Calculated properties

* PbCdSSe (P$\bar{6}$m2, #187): HSE theoretical bandgap energy 1.0 eV
* VRuRhPt (Pmmm): HSE mean atomic volume 14 Å³ per atom
* VLiBeO$_4$ (I$\bar{4}$, #82), (100) plane strained biaxially by +1.5%: GGA-PBEsol mean atomic volume 11 Å³ per atom
* AlAuHf (F$\bar{4}$3m, #216): PET-OMat-S (machine-learned potential) Voigt–Reuss–Hill shear modulus 49.63 GPa, Hill-averaged Young's modulus 131.8 GPa, C$_{11}$ 183.0 GPa, C$_{12}$ 100.5 GPa, C$_{44}$ 56.14 GPa, VRH Poisson's ratio 0.328
* B2AsSb (P-4m2): PET-OMat-S (machine-learned potential) average κ$_L$ at 300 K 255.0 W/mK, lattice thermal conductivity perpendicular to the c axis at 300 K 292.9 W/mK, lattice thermal conductivity parallel to c (300 K) 179.1 W/mK, Tr(κ$_L$)/3 at 300 K with zero isotopic mass variance 324.1 W/mK
* PdCa$_2$H$_4$ (I4/mmm, #139): WC mean atomic volume 12 Å³ per atom
* Ti3MoS2Se6 (Pmm2): SCAN+rVV10 average DOS within approximately ±0.4 eV of the Fermi level 0.369 states/eV per atom
* AlGa$_2$NSb$_2$ (P3m1, #156): r²SCAN average DOS within approximately ±0.2 eV of the Fermi level 0.177 states/eV per atom
* ordered Cd$_{0.75}$Zn$_{0.25}$Te$_{0.25}$S$_{0.75}$ (Pmm2, #25): DD-r2SCANH+SOC theoretical bandgap energy 2.0 eV
* PtS$_2$ (platinum(IV) sulfide) (P6$_3$mc, #186), (0001) plane strained biaxially by +0.8%: PBEsol on HSE06 bands+SOC μ$_n$ (directional avg., T = 300 K) 599.6 cm2/V·s, μ$_n$ (∥ strain plane, avg., 300 K) 628.0 cm2/V·s, out-of-plane component of the electron mobility μ$_n$ under in-plane strain (300 K) 542.9 cm2/V·s, orientation-averaged mobility of holes at 300 K 52.30 cm2/V·s, mean in-plane hole mobility at 300 K (plane of strain) 50.33 cm2/V·s, 300 K hole mobility in the direction normal to the strained plane 56.23 cm2/V·s
* In$_2$S (indium(I) sulfide) (Cmcm, #63): PET-OMat-S (machine-learned potential) lowest zone-center optical phonon frequency (negative if imaginary) 26.26 1/cm
* ordered Ga$_{0.2}$Al$_{0.8}$Sb$_{0.4}$As$_{0.6}$ (R3m, #160): HSE theoretical E$_g$^dir 0.653 eV, orientationally averaged effective hole mass (harmonic average) 0.251 m0